DFT results

- 4H-SiC (P63mc) with Mn on 6.25% of the Si sites (3.0×10²¹ cm⁻³), periodic array of neutral dopants, site beside 4 C (quasi-cubic), at the undoped r2SCAN lattice, site symmetry 3m, no spin-orbit coupling: HSE06 on r2SCAN geometries (remark: not checked against measurements; another form is close in energy, and other methods may prefer it; the conduction band edge is ill-defined) shift on doping of the fourth-lowest level into which the conduction band edge splits (majority spin) 0.851 eV, spectral weight of the fourth-lowest level into which the conduction band edge splits (majority spin) 10 %